With r²SCAN ΔSCF on r²SCAN+rVV10 geometries, we obtain for an O atom (in C2H6AlO3; bonded to H, O and Al; donating an H bond to O) of the adsorbed product of the step O-AlMe2* + O3 → O-AlMe(CH2-OOOH)* (earlier: AlMe3 monomer binds at O-H and loses Me as CH4) on (0001)-oriented α-Al2O3 with its surface hydroxylated to 15.3 bridging OH per nm² (adsorbed at a surface density of 0.73 × 10¹⁴ per cm²) (remark: its lab check passed, but had no case like this; the product may have lower forms) a core-level O 1s binding energy (from the vacuum level of the adsorbate-free surface, calibrated to one measured line) of 537.62 eV, a core-level O 1s binding-energy shift (relative to the substrate's own line) of 3.38 eV, an initial-state part of the O 1s shift (relative to the substrate's own line) of 3.40 eV and a final-state (screening) part of the O 1s shift (relative to the substrate's own line) of -0.02 eV.